First-principles data

DFT-r2SCAN run on ordered Cs0.5Na0.5AcO2 (P-6m2) finished: volume = 20.6 Å³/atom
DFT-r2SCAN run on FeP3 (Pnma) finished: volume = 14.1 Å³/atom